{"formula": "a-HfO₂", "case": "one Kr atom, at one cell's lowest site, centred 2.45 Å from the nearest atom of the undisturbed glass, closest contact Kr to O 2.68 Å, at rest", "xc": "r2SCAN+rVV10", "remark": "a learned potential made the glass", "Bader atomic charge Q(Kr) [e]": 0.01, "largest shift in position of a host atom [Å]": 0.29, "strain energy E_strain of the host glass [eV]": 0.41}